DFT results

| crystal | space group | method | result |
|---|---|---|---|
| Br<sub>4</sub>InNaSr | Imma | HSE06 | computed min. direct gap 3.82 eV; computed E<sub>g</sub>^SOC 3.49 eV |
| K4Cu3(HAsO4)2(AsO4)2 | P21/c | r²SCAN+U | total magnetic moment per atom 0.00 μ_B/atom |
| CuGeTi | Pnma | r²SCAN | average Ti Bader charge 1.34 e; average Cu Bader charge -0.32 e; average Ge Bader charge -1.02 e |
| Li3Pb2PaS6 | C2/m | r²SCAN | ΔE<sub>hull</sub> 15 meV atom⁻¹; atomization energy per atom 4.21 eV atom⁻¹; density ρ 5.24 g cm⁻³; spin-orbit-corrected formation energy per atom -1.298 eV atom⁻¹ |
| IrCu2 | C2/m | r²SCAN | C<sub>11</sub> 399 GPa; C<sub>12</sub> 138 GPa; C<sub>13</sub> 130 GPa; C<sub>22</sub> 361 GPa; C<sub>23</sub> 175 GPa; C<sub>33</sub> 300 GPa |
| Ba2SeCl2 | P-3m1 | r²SCAN+rVV10 | average Ba Bader charge 1.54 e; average Se Bader charge -1.44 e; average Cl Bader charge -0.82 e |
| CaMg9Rh2 | I41/amd | r²SCAN | principal EFG component V<sub>zz</sub> at the Ca site -0.41 ×10²¹ V/m²; EFG asymmetry (Ca) 0.00; magnitude of e²qQ/h at the Ca site 0.403 MHz; highest Ca NQR frequency 0.086 MHz; principal EFG component V<sub>zz</sub> at the Rh site -2.58 ×10²¹ V/m²; EFG asymmetry (Rh) 0.11 |
| AsFO<sub>2</sub>Pb | Cmcm | r²SCAN | m<sub>e</sub>* (DOS) 0.60 mₑ; N<sub>c</sub> at 300 K 1.2e+19 cm⁻³; gap to the next-higher conduction band 0.89 eV; hole eff. mass 1.1 mₑ; m<sub>dh</sub>* 3.2 mₑ; N<sub>V</sub> (300 K) 1.4e+20 cm⁻³ |
| AuFe<sub>2</sub>Pd<sub>8</sub> | C2/m | r²SCAN | total magnetic moment per atom 0.83 μ_B/atom |
| C<sub>8</sub>H<sub>12</sub>Cu<sub>2</sub>O<sub>8</sub>P<sub>2</sub> | P2<sub>1</sub>/c | r²SCAN+rVV10 | linear pressure coefficient of E<sub>g</sub> 14.2 meV/GPa; computed band gap volume deformation potential -0.43 eV; computed dE_g^dir/d ln V -0.16 eV; d ln μ/d ln V of the magnetic moment μ 0.01; bulk modulus 30.3 GPa |
| Co<sub>2</sub>SnZr<sub>6</sub> | Immm | r²SCAN | average Zr Bader charge 0.93 e; average Co Bader charge -1.95 e; average Sn Bader charge -1.70 e |
| Co<sub>2</sub>InIr<sub>2</sub>Ti<sub>2</sub>Zn | P-4m2 | r²SCAN | magnitude of the Co spin magnetic moment with spin-orbit coupling 1.42 μB |
| BeCd<sub>3</sub>Te<sub>4</sub> | P-43m | r²SCAN shifted to the HSE06 gap + SOC | zero-frequency electronic refractive index 2.69; optical dielectric constant 7.21; index of refraction at 589 nm 3.02; direct absorption onset at α = 1 μm⁻¹ 1.90 eV; computed optical absorption onset relative to E<sub>g</sub> 0.06 eV; direct absorption onset at α = 10 μm⁻¹ 2.94 eV |
| Fe<sub>4</sub>Zn<sub>5</sub> | I4/mmm | r²SCAN | electronic DOS at the Fermi energy 0.40 per eV per atom |
| CdMg<sub>6</sub>O<sub>8</sub>Zn | P4/mmm | r²SCAN + SOC | bandgap (r2SCAN, SOC included) 2.02 eV |
| K5V3Cl12 | P-62m | r²SCAN+U+rVV10 | V 3d projected DOS at the Fermi level (states/eV per V atom) 2.07; Cl 3p projected DOS at the Fermi level (states/eV per Cl atom) 0.078 |